Formula	Symmetry	Case	Theory	Result
intermetallic Li<sub>7</sub>Sn<sub>2</sub>	#65	Li<sub>Sn</sub><sup>0</sup> center (next to 13 Li and 1 Sn), in the tin-rich limit, using a cell of 36 atoms	DFT (LDA)	E<sub>f</sub> 2.22 eV
YSi<sub>2</sub>NbO<sub>8</sub>	#82	-	DFT-PBEsol	length of lattice vector a 4.734 Å; unit cell dimension c 10.60 Å
TaMoN (tantalum molybdenum nitride)	#129	(100)-oriented surface, d<sub>slab</sub> = 4.6 Å	DFT-PBE	work function 4.10 eV
Nb3VN4	P-6m2	(11-20) surface, 4.4 Å film	MACE-MPA-0 (machine-learned potential)	surface energy 2.20 J/m2